DFT results

According to DFT (PBEsol), Na2Mg2CS (P4mm) has an effective mass of electrons of 0.17 mₑ. According to DFT (PBEsol), Ru3Pt (Pm-3m) (on the lattice of Fe3Pt) has an average distance from each atom to its closest neighbor of 2.597 Å and an average distance from the Ru site to its 12 nearest neighbors of 2.597 Å. According to r²SCAN+SOC, Ba2O6TiZr (No. 123) (external pressure of 12 GPa) has an atomic volume of 13.0 Å3/atom. According to DFT (PBE), ReV2WZr2 (No. 12) has an atomic volume of 17.4 Å3/atom.